formula & system & theory & work function [eV] \\
\hline
WC & (11-20) slab, about 9 Å thick & r2SCAN & 4.53 \\